First-principles data

Within PET-MAD-S 1.6 (machine-learned potential), the (001) Al2MoO6 surface in P42/mnm, tetragonal (17.1 Å thick film) is found to have a surface energy of 1.57 J/m2.
the (010) Pd2NiTe4 surface in C2/m, monoclinic (10.2 Å thick film) was studied in PET-OMat-S (machine-learned potential), where its surface energy equals 0.47 J/m2.
Within SevenNet-l3i5 (machine-learned potential), the (110) fluorite PaO2 surface (9.5 Å thick film) is found to have a surface energy of 1.13 J/m2.
the (10-10) TiPo surface in P63/mmc, hexagonal (6.4 Å thick film) was studied in DFT (PBEsol), where its surface energy equals 0.23 J/m2.
Within SevenNet-l3i5 (machine-learned potential), the (100) Nb2PdSi2 surface in P4/mbm, tetragonal (19.1 Å thick film) is found to have a surface energy of 1.84 J/m2.
the (11-20) IrCu3 surface in R-3m, rhombohedral (5.2 Å thick film) was studied in HSE06 hybrid DFT (remark: doubtful: it includes the strain energy of another functional's geometry), where its surface energy equals 2.06 J/m2.
Within mBEEF, the (11-20) Mg2CdZnTe4 surface in R3m, rhombohedral (11.2 Å thick film) (remark: doubtful: it includes the strain energy of another functional's geometry) is found to have a surface energy of 0.29 J/m2.
Within HSE06 hybrid DFT, the (110) MgCuP surface in F-43m, cubic (4.1 Å thick film) is found to have a surface energy of 0.72 J/m2.
Within PET-OMat-S (machine-learned potential), the (110) ZrAuGa surface in F-43m, cubic (17.6 Å thick film) is found to have a surface energy of 1.68 J/m2.
the (100) MgSnP surface in P4/nmm, tetragonal (17.5 Å thick film) was studied in SevenNet-0 (machine-learned potential), where its surface energy equals 0.40 J/m2.
the (100) Au2CuIn surface in I4/mmm, tetragonal (8.3 Å thick film) was studied in DFT (PBEsol), where its surface energy equals 1.00 J/m2.
The (11-20) surface of MgYRh4Sb2 in R-3m (6.7 Å film) was studied in HSE06 hybrid DFT (remark: doubtful: it includes the strain energy of another functional's geometry), where its surface energy equals 1.28 J/m2.
Within r²SCAN+SOC, the (110) Mo5Pt4 surface in I4/mmm, tetragonal (11.8 Å thick film) (remark: doubtful: it includes the strain energy of another functional's geometry) is found to have a surface energy of 2.33 J/m2.
Within N12, the (001) tetragonal GdNbO4 surface (11.0 Å thick film) (remark: doubtful: it includes the strain energy of another functional's geometry) is found to have a surface energy of 0.74 J/m2.
Within PBEsol+SOC, the (110) Sc2RuCo surface in Fm-3m, cubic (4.4 Å thick film) (remark: doubtful: it includes the strain energy of another functional's geometry) is found to have a surface energy of 1.91 J/m2.
Within HSE06 hybrid DFT, the (010) FrCuAs surface in C2/m, monoclinic (6.2 Å thick film) (remark: doubtful: it includes the strain energy of another functional's geometry) is found to have a surface energy of 0.37 J/m2.